Relaxed structures from a DFT study of the step MoO2Cl2 → MoO2Cl* + Cl* on bare wurtzite ZnO(10-10)

They can include metastable forms, forms that only their symmetry keeps from distorting, and reference structures, such as a clean host or a free molecule. Many lattices were held, and may come from another functional. Learned potentials proposed many of the starting structures, and made any amorphous part.

A slab (2 Cl, 1 Mo, 66 O and 64 Zn atoms), relaxed in r2SCAN+rVV10 with the first 64 atoms held:
133
Lattice="12.9027 0 0 0 10.3924 0 0 0 22" pbc="T T F"
O 1.611 1.972 4.75
O 4.837 1.972 4.75
O 8.062 1.972 4.75
O 11.288 1.972 4.75
O 1.611 7.168 4.75
O 4.837 7.168 4.75
O 8.062 7.168 4.75
O 11.288 7.168 4.75
Zn 1.607 0.163 5.094
Zn 4.833 0.163 5.094
Zn 8.059 0.163 5.094
Zn 11.284 0.163 5.094
Zn 1.607 5.359 5.094
Zn 4.833 5.359 5.094
Zn 8.059 5.359 5.094
Zn 11.284 5.359 5.094
Zn 3.224 2.578 5.565
Zn 6.45 2.578 5.565
Zn 9.675 2.578 5.565
Zn 12.901 2.578 5.565
Zn 3.224 7.774 5.565
Zn 6.45 7.774 5.565
Zn 9.675 7.774 5.565
Zn 12.901 7.774 5.565
O 3.22 4.541 5.714
O 6.446 4.541 5.714
O 9.671 4.541 5.714
O 12.897 4.541 5.714
O 3.22 9.737 5.714
O 6.446 9.737 5.714
O 9.671 9.737 5.714
O 12.897 9.737 5.714
O 0.003 1.941 7.515
O 3.228 1.941 7.515
O 6.454 1.941 7.515
O 9.68 1.941 7.515
O 0.003 7.137 7.515
O 3.228 7.137 7.515
O 6.454 7.137 7.515
O 9.68 7.137 7.515
Zn -0.001 5.179 7.628
Zn 3.225 5.179 7.628
Zn 6.45 5.179 7.628
Zn 9.676 5.179 7.628
Zn -0.001 10.376 7.628
Zn 3.225 10.376 7.628
Zn 6.45 10.376 7.628
Zn 9.676 10.376 7.628
Zn 1.616 2.556 8.425
Zn 4.841 2.556 8.425
Zn 8.067 2.556 8.425
Zn 11.293 2.556 8.425
Zn 1.616 7.752 8.425
Zn 4.841 7.752 8.425
Zn 8.067 7.752 8.425
Zn 11.293 7.752 8.425
O 1.612 4.53 8.508
O 4.838 4.53 8.508
O 8.064 4.53 8.508
O 11.289 4.53 8.508
O 1.612 9.726 8.508
O 4.838 9.726 8.508
O 8.064 9.726 8.508
O 11.289 9.726 8.508
Zn 7.987 0.02 10.326
Zn 11.365 0.022 10.327
O 1.575 1.933 10.336
O 4.849 1.931 10.325
O 8.053 1.972 10.321
O 11.278 1.973 10.33
O 8.009 7.127 10.285
O 11.341 7.122 10.285
Zn 1.617 5.187 10.386
Zn 4.83 5.198 10.387
Zn 8.034 5.154 10.383
Zn 11.3 5.15 10.384
O 1.593 7.176 10.359
O 4.867 7.185 10.361
Zn 1.602 10.344 10.422
Zn 4.87 10.346 10.434
O 9.68 9.702 11.048
Zn 9.676 7.726 11.085
Zn 3.216 2.563 11.204
O 9.668 4.561 11.244
Zn 3.229 7.804 11.229
Zn 6.453 2.615 11.252
Zn 9.659 2.623 11.257
Zn 12.872 2.614 11.268
O 3.223 4.539 11.289
O 0.015 4.573 11.307
O 6.424 4.577 11.312
Zn 6.496 7.792 11.313
Zn 12.862 7.765 11.307
O 3.231 9.765 11.346
O 12.865 9.746 11.387
O 6.504 9.765 11.418
Zn 9.628 10.345 12.777
O 9.672 7.212 12.925
O 3.211 1.947 13.142
O 6.468 1.934 13.133
O 9.637 1.872 13.112
O 12.817 1.926 13.172
Zn 3.203 5.157 13.237
Zn 9.651 5.222 13.162
Zn 12.882 5.202 13.243
O 3.227 7.153 13.155
Zn 6.454 5.216 13.256
O 6.564 7.233 13.264
O 12.81 7.22 13.259
Zn 3.253 10.368 13.312
Zn 12.867 10.369 13.301
Zn 6.547 10.384 13.377
Zn 1.56 2.736 13.742
Zn 4.851 2.772 13.735
Zn 1.604 7.942 13.788
Zn 4.857 7.928 13.794
Zn 8.058 2.726 14.007
Zn 11.227 2.744 14.046
O 1.587 4.564 14.047
O 4.833 4.596 14.05
O 8.072 4.583 13.981
O 11.253 4.596 13.973
Zn 8.223 7.746 14.138
Zn 11.14 7.657 14.135
O 1.584 9.772 14.101
O 4.899 9.758 14.111
O 11.053 9.735 14.203
O 8.372 9.803 14.243
Mo 9.853 0.221 15.488
O 10.884 1.623 15.656
Cl 9.678 7.074 15.855
Cl 7.937 1.646 16.097
O 9.967 9.815 16.944

A slab (2 Cl, 1 Mo, 66 O and 64 Zn atoms), relaxed in rev-vdW-DF2 with the first 64 atoms held:
133
Lattice="12.9027 0 0 0 10.3924 0 0 0 22" pbc="T T F"
O 1.611 1.972 4.75
O 4.837 1.972 4.75
O 8.062 1.972 4.75
O 11.288 1.972 4.75
O 1.611 7.168 4.75
O 4.837 7.168 4.75
O 8.062 7.168 4.75
O 11.288 7.168 4.75
Zn 1.607 0.163 5.094
Zn 4.833 0.163 5.094
Zn 8.059 0.163 5.094
Zn 11.284 0.163 5.094
Zn 1.607 5.359 5.094
Zn 4.833 5.359 5.094
Zn 8.059 5.359 5.094
Zn 11.284 5.359 5.094
Zn 3.224 2.578 5.565
Zn 6.45 2.578 5.565
Zn 9.675 2.578 5.565
Zn 12.901 2.578 5.565
Zn 3.224 7.774 5.565
Zn 6.45 7.774 5.565
Zn 9.675 7.774 5.565
Zn 12.901 7.774 5.565
O 3.22 4.541 5.714
O 6.446 4.541 5.714
O 9.671 4.541 5.714
O 12.897 4.541 5.714
O 3.22 9.737 5.714
O 6.446 9.737 5.714
O 9.671 9.737 5.714
O 12.897 9.737 5.714
O 0.003 1.941 7.515
O 3.228 1.941 7.515
O 6.454 1.941 7.515
O 9.68 1.941 7.515
O 0.003 7.137 7.515
O 3.228 7.137 7.515
O 6.454 7.137 7.515
O 9.68 7.137 7.515
Zn -0.001 5.179 7.628
Zn 3.225 5.179 7.628
Zn 6.45 5.179 7.628
Zn 9.676 5.179 7.628
Zn -0.001 10.376 7.628
Zn 3.225 10.376 7.628
Zn 6.45 10.376 7.628
Zn 9.676 10.376 7.628
Zn 1.616 2.556 8.425
Zn 4.841 2.556 8.425
Zn 8.067 2.556 8.425
Zn 11.293 2.556 8.425
Zn 1.616 7.752 8.425
Zn 4.841 7.752 8.425
Zn 8.067 7.752 8.425
Zn 11.293 7.752 8.425
O 1.612 4.53 8.508
O 4.838 4.53 8.508
O 8.064 4.53 8.508
O 11.289 4.53 8.508
O 1.612 9.726 8.508
O 4.838 9.726 8.508
O 8.064 9.726 8.508
O 11.289 9.726 8.508
O 4.85 1.925 10.343
O 8.059 1.957 10.338
O 11.286 1.96 10.347
O 8.013 7.118 10.3
O 11.345 7.114 10.3
O 1.587 1.929 10.352
Zn 8.034 5.135 10.405
Zn 11.315 5.131 10.406
Zn 1.62 5.168 10.411
Zn 4.834 5.172 10.412
O 1.593 7.165 10.374
O 4.868 7.169 10.375
Zn 1.609 10.335 10.444
Zn 7.984 10.386 10.355
Zn 11.363 10.39 10.356
Zn 4.86 10.331 10.454
Zn 9.68 7.692 11.138
O 9.679 9.684 11.108
Zn 3.223 2.561 11.254
Zn 6.459 2.583 11.301
Zn 9.668 2.594 11.306
Zn 12.881 2.578 11.319
O 9.675 4.548 11.288
Zn 3.23 7.775 11.273
Zn 12.864 7.757 11.346
O 3.226 4.542 11.353
O 0.022 4.553 11.363
O 6.429 4.56 11.368
Zn 6.498 7.764 11.355
O 3.229 9.75 11.403
O 12.871 9.745 11.439
O 6.494 9.748 11.463
Zn 9.621 10.326 12.851
O 9.671 7.196 12.993
O 3.217 1.939 13.204
O 6.481 1.918 13.198
O 9.646 1.866 13.181
O 12.829 1.922 13.243
Zn 9.663 5.197 13.219
O 3.231 7.149 13.223
Zn 3.226 5.153 13.323
Zn 6.463 5.194 13.331
Zn 12.9 5.175 13.318
O 6.563 7.22 13.324
O 12.814 7.203 13.312
Zn 3.24 10.357 13.39
Zn 6.533 10.363 13.437
Zn 12.868 10.36 13.373
Zn 1.573 2.736 13.847
Zn 4.863 2.748 13.837
Zn 1.601 7.926 13.895
Zn 4.863 7.926 13.896
Zn 8.064 2.713 14.11
Zn 11.235 2.735 14.144
O 8.086 4.577 14.084
O 11.263 4.597 14.077
O 1.606 4.57 14.167
O 4.847 4.58 14.167
Zn 11.145 7.626 14.222
Zn 8.224 7.731 14.228
O 1.576 9.764 14.218
O 4.891 9.762 14.227
O 11.055 9.717 14.296
O 8.365 9.791 14.334
Mo 9.853 0.2 15.585
O 10.891 1.611 15.765
Cl 9.677 7.033 15.948
Cl 7.935 1.626 16.207
O 9.964 9.776 17.046

A slab (2 Cl, 1 Mo, 66 O and 64 Zn atoms), relaxed in PBEsol with the first 64 atoms held:
133
Lattice="12.9027 0 0 0 10.3924 0 0 0 22" pbc="T T F"
O 1.611 1.972 4.75
O 4.837 1.972 4.75
O 8.062 1.972 4.75
O 11.288 1.972 4.75
O 1.611 7.168 4.75
O 4.837 7.168 4.75
O 8.062 7.168 4.75
O 11.288 7.168 4.75
Zn 1.607 0.163 5.094
Zn 4.833 0.163 5.094
Zn 8.059 0.163 5.094
Zn 11.284 0.163 5.094
Zn 1.607 5.359 5.094
Zn 4.833 5.359 5.094
Zn 8.059 5.359 5.094
Zn 11.284 5.359 5.094
Zn 3.224 2.578 5.565
Zn 6.45 2.578 5.565
Zn 9.675 2.578 5.565
Zn 12.901 2.578 5.565
Zn 3.224 7.774 5.565
Zn 6.45 7.774 5.565
Zn 9.675 7.774 5.565
Zn 12.901 7.774 5.565
O 3.22 4.541 5.714
O 6.446 4.541 5.714
O 9.671 4.541 5.714
O 12.897 4.541 5.714
O 3.22 9.737 5.714
O 6.446 9.737 5.714
O 9.671 9.737 5.714
O 12.897 9.737 5.714
O 0.003 1.941 7.515
O 3.228 1.941 7.515
O 6.454 1.941 7.515
O 9.68 1.941 7.515
O 0.003 7.137 7.515
O 3.228 7.137 7.515
O 6.454 7.137 7.515
O 9.68 7.137 7.515
Zn -0.001 5.179 7.628
Zn 3.225 5.179 7.628
Zn 6.45 5.179 7.628
Zn 9.676 5.179 7.628
Zn -0.001 10.376 7.628
Zn 3.225 10.376 7.628
Zn 6.45 10.376 7.628
Zn 9.676 10.376 7.628
Zn 1.616 2.556 8.425
Zn 4.841 2.556 8.425
Zn 8.067 2.556 8.425
Zn 11.293 2.556 8.425
Zn 1.616 7.752 8.425
Zn 4.841 7.752 8.425
Zn 8.067 7.752 8.425
Zn 11.293 7.752 8.425
O 1.612 4.53 8.508
O 4.838 4.53 8.508
O 8.064 4.53 8.508
O 11.289 4.53 8.508
O 1.612 9.726 8.508
O 4.838 9.726 8.508
O 8.064 9.726 8.508
O 11.289 9.726 8.508
Zn 7.982 0.004 10.333
Zn 11.364 0.008 10.334
O 1.586 1.928 10.335
O 4.852 1.924 10.325
O 8.06 1.957 10.32
O 11.284 1.96 10.33
O 8.01 7.115 10.281
O 11.347 7.112 10.281
Zn 8.037 5.143 10.389
Zn 11.313 5.139 10.389
Zn 1.618 5.174 10.391
Zn 4.835 5.178 10.392
O 1.592 7.163 10.356
O 4.869 7.166 10.357
Zn 1.608 10.342 10.421
Zn 4.862 10.338 10.432
Zn 9.679 7.701 11.079
O 9.679 9.681 11.052
Zn 3.223 2.57 11.203
O 9.675 4.551 11.249
Zn 3.23 7.785 11.221
Zn 6.461 2.596 11.253
Zn 9.668 2.612 11.258
Zn 12.879 2.592 11.271
O 3.226 4.54 11.302
O 0.021 4.555 11.318
O 6.43 4.561 11.322
Zn 6.498 7.772 11.311
Zn 12.865 7.765 11.3
O 3.23 9.749 11.35
O 6.494 9.747 11.415
O 12.871 9.743 11.388
Zn 9.617 10.348 12.772
O 9.67 7.186 12.916
O 3.217 1.939 13.14
O 6.479 1.922 13.137
O 9.643 1.872 13.116
O 12.833 1.926 13.18
Zn 9.664 5.203 13.176
O 3.232 7.15 13.157
Zn 3.225 5.164 13.256
Zn 6.469 5.204 13.272
Zn 12.892 5.184 13.261
O 6.568 7.221 13.267
O 12.81 7.204 13.254
Zn 3.241 10.364 13.321
Zn 12.872 10.373 13.302
Zn 6.532 10.375 13.369
Zn 1.576 2.76 13.715
Zn 4.86 2.772 13.706
Zn 1.6 7.945 13.762
Zn 4.864 7.946 13.763
Zn 8.061 2.717 14.021
Zn 11.237 2.735 14.048
O 8.084 4.572 14.001
O 11.264 4.587 13.996
O 1.606 4.576 14.065
O 4.847 4.586 14.065
Zn 11.137 7.661 14.115
Zn 8.233 7.762 14.122
O 1.578 9.766 14.115
O 4.89 9.765 14.123
O 11.056 9.735 14.191
O 8.361 9.806 14.236
Mo 9.855 0.22 15.471
O 10.896 1.617 15.654
Cl 9.682 7.09 15.833
Cl 7.963 1.639 16.095
O 9.962 9.803 16.928
